RPBE on rescaled r2SCAN geometries gives a free-standing (100) nanofilm (thickness 0.95 nm) of Rh (metallic rhodium) in Fm-3m (number of atomic layers N = 5) (remark: this method missed its lab check on elements' work functions) an electron work function of 4.91 eV. RPBE predicts that migration of the helium interstitial in rock-salt titanium mononitride in Fm-3m (path: the lowest for long-range travel) (remark: not checked against measurements) has a migration barrier of 0.67 eV, a migration volume ΔVm = ∂Em/∂P of 2.3 Å3, a strain derivative of the migration barrier for biaxial strain in the (001) plane (tensile positive), minimum over orientations of -234 meV/%, a highest slope of migration energy vs. tensile biaxial strain in the (001) plane among hop orientations of 28 meV/%, a min. dE_m/dε over orientations (uniaxial stress ∥ [100], tensile ε > 0) of -95 meV/% and a maximum strain derivative of the migration barrier over orientations, uniaxial stress along [100] (tensile strain positive) of 118 meV/%. DFT (LDA) gives wurtzite-structure Al0.83Sc0.17N with 12.5% of its cation sites occupied by Y (fully relaxed Al34Sc8Y6N48 supercell, one special quasi-random structure) a longitudinal wave velocity along the c axis at constant electric displacement of 8.45 km s⁻¹. harmonic transition-state theory on rev-vdW-DF2 gives the reaction AlH(dmap)* → Al(dmap)* + H* on Al-terminated θ-CuAl2(001) (dmap: 1-dimethylamino-2-propoxide) (remark: this method missed its lab check on barriers; the saddle has no imaginary mode on a rigid slab; the surface itself rearranges) a base-10 logarithm of the forward reaction rate constant in s⁻¹ at 200 °C of 6.4, a base-10 logarithm of the forward reaction rate constant in s⁻¹ at 300 °C of 7.5, a base-10 logarithm of the forward reaction rate constant in s⁻¹ at 400 °C of 8.2 and a log10 of the reverse rate constant in s⁻¹ at 300 °C, per site at unit coverages of 10.1. optB86b-vdW on r2SCAN geometries gives solute Ti atoms in TaN (tantalum mononitride) in P-6m2 (chemical potentials bounded by the elemental phases or spontaneous vacancy formation, competing compounds not considered) (remark: the same calculation in r2SCAN missed its lab check; this route is in doubt) an activation energy for Ta-vacancy-mediated diffusion at equilibrium under Ta-rich conditions, referenced to the most stable site of 7.17 eV and a Q (V_Ta mechanism, equilibrium, N-rich, from the most stable site) of 4.50 eV. DFT (r2SCAN) gives Na replacing Co in cubic cobalt disilicide (CoSi2) in Fm-3m (remark: not checked against measurements) a Na impurity formation energy, referenced to bulk Na and bulk Co of 4.74 eV. PBEsol on r2SCAN geometries gives an extra magnesium atom in amorphous hydrogenated silicon carbide (a-SiC:H) with H content of 42% (charge +2, Fermi level at the gap centre, ⟨lowest-energy site⟩ averaged over the simulation cells) (remark: not checked against measurements; the glass is a bond-switching model) an incorporation energy with respect to bulk Mg of 2.59 eV and a solution energy referenced to the isolated Mg atom of 0.87 eV. r2SCAN+rVV10 gives tBuNH2 adsorbed on bare Co(0001) (not dissociated, surface concentration 1.19E14 cm-2) a slab deformation energy of 0.15 eV, an E_def(adsorbate) of 0.05 eV, an interaction energy (E_int) of the distorted fragments, adsorbate and surface of -1.47 eV and a change in nonlocal dispersion energy on adsorption of -0.44 eV. DFT-PBEsol gives wurtzite Al0.67Sc0.33N with Ga on 16.7% of the cation sites ((0001) film at +2% biaxial strain, one quasi-random Al24Sc16Ga8N48 cell) (remark: not checked against measurements) a longitudinal wave velocity along the c axis at constant electric displacement of 7.72 km s⁻¹. HSE06 on r2SCAN geometries predicts that an O atom (bonded to 2 Ga and 1 Zn; 3.90 Å from the defect) at an O vacancy holding one H (charge -1; as H on metal; the missing O was bonded to 3 Ga; nearest metals Ga at 1.6 Å, Ga at 1.8 Å, Ga at 2.1 Å, Ga at 3.4 Å and Ga at 3.4 Å) in gallium zinc oxide (amorphous, 5 Ga per 1 Zn) (remark: such values missed their lab check; a learned potential made the glass; metals trap two of the electrons, and in HSE06 such forms are almost never as stable as charge +1; the sign means little, as η is near 1) has a ¹⁷O quadrupolar coupling constant C_Q of 5.68 MHz. HSE06-D3(BJ)//r2SCAN+rVV10 with a ωB97M-V cluster correction gives the reaction SiHCl3(g) → SiHCl2* + Cl* (dissociative adsorption) at the two atoms of one dimer (bare Si and bare Si) on otherwise H-covered Si0.25Ge0.75(001)-2×1, strained to the lattice of Si (−3.0%) (2.36 nm² cell) (remark: r2SCAN+rVV10 missed its lab check on barriers; a barrierless path may exist; one random arrangement of the alloy) an Ea from the adsorbed state of 0.28 eV, a relative energy of the transition state (zero = separated reactants) of -0.28 eV, an energy barrier of the reverse step of 2.26 eV and an overall barrier height, largest energy difference between any state and a later, higher one of 0.28 eV. HSE06 (partly with r2SCAN force constants) + T-matrix and Boltzmann transport gives Sb on B's site in zinc-blende BP in F-43m (neutral, 1e20 defects/cm³) (remark: the same calculation in r2SCAN missed its lab check; rough, as its electronic state depends on the k-points) a lattice thermal conductivity κL at 200 K of 176 W/(m·K), a lattice thermal conductivity κL at 400 K of 113 W/(m·K) and a lattice thermal conductivity κL at 600 K of 89.1 W/(m·K). ωB97M-V//ωB97X-D3(BJ) predicts that gaseous Ru(C4H6)⁻ (anion of: (butadiene)ruthenium) has a GS spin multiplicity of 2. DFT-PBEsol predicts that ZrO2:Ga (Pca2₁, 6.25% cation-site substitution, 1.56% of O sites vacant for charge balance) ((001) film, -3% epitaxial strain, one Zr30Ga2O63 SQS supercell) (remark: not checked against measurements) has an a-axis length of 5.090 Å, a lattice parameter b of 4.890 Å and a c-axis lattice constant of 5.170 Å. PBEsol on HSE06 geometries predicts that Al on Ga's site next to a vacancy of Ga in InGaZnO4 in P2/m (Ga and Zn ordered in rows, charge -2, spin 1/2, about Cs symmetry, nucleus: Al with 5 O at 1.81 to 1.91 Å, part of the defect, 1.83 Å from the atom with the most spin) (remark: the sign means little, as η is near 1) has an e²qQ/h of ²⁷Al of 4.94 MHz. HSE06 ΔSCF on r2SCAN geometries predicts that an O atom (neighbours Ga at 1.82 Å (which has 4 O), Ga at 1.93 Å (5 O), In at 2.19 Å (5 O); 3.68 Å from the defect) at interstitial H (charge -1; as H on metal; nearest metals In at 1.8 Å, In at 2.1 Å, Zn at 2.5 Å, Ga at 2.5 Å and Zn at 3.2 Å) in amorphous InGaZnO_x (In/Ga/Zn molar ratio 4/2/3) (remark: not checked against measurements; a learned potential made the glass; usually not the lowest form at this charge; without the cell's charged background, about 0.2 eV higher per unit of positive charge) has an oxygen 1s core-level binding energy minus its mean value in the film without defects of -0.19 eV. HSE06 (relaxed in HSE06) predicts that single hydrogen atom at an oxygen vacancy site in amorphous In-Ga-Zn oxide, cation ratio In:Ga:Zn = 2:3:1 (remark: a learned potential made the glass; not checked against measurements; leaves out levels buried in the valence band; some of its traps are shallow in r2SCAN, and may ionise in a larger cell) has a σ of the occupied KS defect level over sites, charge -1 of 0.37 eV. RPBE//rev-vdW-DF2 gives the dissociation of adsorbed CH3OH into adsorbed CH2OH and H on the Al/Rh-terminated RhAl(110) surface (remark: not checked against measurements) a reaction energy for separately adsorbed reactants and products of 0.26 eV. transition-state theory with Eckart tunneling on r2SCAN-D4//ωB97X-D3(BJ) predicts that SiHCl3 + SiCl2 → SiHCl2SiCl3 (insertion, gas phase) (remark: the same calculation in ωB97M-V missed its lab check on rates; may be far slower at low pressure) has a log10 k at 100 °C (high-pressure limit, k in cm³ molecule⁻¹ s⁻¹) of -19.4, a log10 k at 200 °C (high-pressure limit, k in cm³ molecule⁻¹ s⁻¹) of -18.4, a log10 k at 300 °C (high-pressure limit, k in cm³ molecule⁻¹ s⁻¹) of -17.8 and a log10 k at 400 °C (high-pressure limit, k in cm³ molecule⁻¹ s⁻¹) of -17.4. DFT (r2SCAN) gives substitutional As on the Si site at the 30° Shockley partial dislocation in Si (elemental silicon) in Fd-3m (Burgers vector 1/6⟨112⟩, line along ⟨110⟩, glide plane (111), core structure: glide set, with its core atoms paired along the line, one defect per 15.4 Å of line) (remark: this method missed its lab check) a defect–dislocation interaction energy at defect charge q = +1, with attraction counted as positive of 0.11 eV. hybrid DFT (HSE06) predicts that free-standing 2H-MoS2 monolayer containing Sn_Mo beside V_S (remark: such values missed their lab check) has a (0/+) charge transition level above the VBM of 0.29 eV, a (0/+) charge transition level below the CBM of 1.93 eV, a (+1/0) transition level referenced to vacuum of -6.09 eV, a (-/0) charge transition level above the VBM of 1.18 eV, a (-/0) charge transition level below the CBM of 1.04 eV and a (0/-1) transition level referenced to vacuum of -5.19 eV. LAK on r2SCAN geometries predicts that InP (F-43m) with Ge on 3.7% of the In sites (7.3×10²⁰ cm⁻³) (periodic array of neutral dopants, at the undoped r2SCAN+rVV10 lattice, no spin-orbit coupling) (remark: not checked against measurements; its carriers are neither clearly free nor bound) has a valence-band shift ΔEv relative to the undoped crystal, aligned at the host cores of -0.033 eV, a band-unfolding weight of the VBM state of 98 % and a Ge contribution to the valence band maximum of 0.3 %. transition-state theory on HSE06-D3(BJ)//r2SCAN+rVV10 gives the reaction N-H* + Mo(MeCp)(CO)2(NO) → N-Mo(CO)2(NO)* + MeCpH (Mo(MeCp)(CO)2(NO) = dicarbonyl(methylcyclopentadienyl)(nitrosyl)molybdenum) on amorphous Si3N4 with 4.3 NH2 and 4.3 NH per nm² (1.16 nm² cell, gas at 10 Pa) (remark: r2SCAN+rVV10 missed its lab check on sticking probabilities; its edge-sharing tetrahedra may be unusually reactive; one patch of a glass that a learned potential made; the slab has a lower form; with estimated vibrations) a log10 of the net turnover frequency in s⁻¹ at 150 °C, neglecting competing reactions of -7.4, a log10 of the net turnover frequency in s⁻¹ at 250 °C, neglecting competing reactions of -6.4, a log10 of the net turnover frequency in s⁻¹ at 350 °C, neglecting competing reactions of -5.7 and a log10 of the net turnover frequency in s⁻¹ at 450 °C, neglecting competing reactions of -5.2. DFT (r2SCAN) predicts that a vacancy–hydrogen defect pair (Va_{Al}–H_{i}) in corundum (aluminium oxide) (charge -2, C1 symmetry, local vibrational mode: the highest of 3, mainly a stretch of O-H) has a Δω_harm (H→D at the defect) of -918.3 cm⁻¹, a harmonic frequency ratio r = ω(H)/ω(D) for deuterium substitution of the defect's hydrogen of 1.373 and a ¹⁶O → ¹⁸O isotope shift of the harmonic frequency for an O atom 0.99 Å from the defect H atom of -11.0 cm⁻¹.